According to r2SCAN, Fe₅ZrGe (No. 129) has a magnetization M of 1.86 μB per atom.
According to r2SCAN, Rb₃Y₂As₃O₁₂ (No. 15) has a magnetization M of 0.00 μB per atom.
According to r2SCAN+rVV10, MgBaP₂ (No. 62) has a magnetization M of 0.00 μB per atom.
According to r2SCAN, IrMn₆Ge (No. 225) has a bulk modulus K of 80 GPa.